First-principles data

* Ga5In3Se5S3 (P3m1), at a pressure of 2 GPa: rev-vdW-DF2 volume per atom 24 Å^3/atom
* WGe2 (I4/mmm): BEEF-vdW volume per atom 15 Å^3/atom
* Pb3Mg2Se3S2 (Imm2), +0.75% [100] uniaxial strain: HSE06 volume per atom 25 Å^3/atom
* GdS2 (P21/c): PBEsol volume per atom 20 Å^3/atom